Simulation summary

Q: What does DFT-LDA give for MnFeCo3Pt3 (P4mm)?
A: The magnetization M is 1.29 Bohr magnetons per atom.

Task: estimate the DFT (PBEsol) result for PtNi7 (P-6m2) (biaxially strained by -2.4% in the (0001) plane).
Answer: magnetization M 0.60 Bohr magnetons per atom

Task: estimate the DFT (PBEsol) result for MoAu4 (C2/m) (biaxially strained by +2% in the (010) plane).
Answer: magnetization M 0.00 Bohr magnetons per atom

Q: What does HSE06 hybrid DFT give for Co4FePtNi12 (P-1) (+2% uniaxial deformation along [100], cell otherwise fixed)?
A: The magnetization M is 1.18 Bohr magnetons per atom.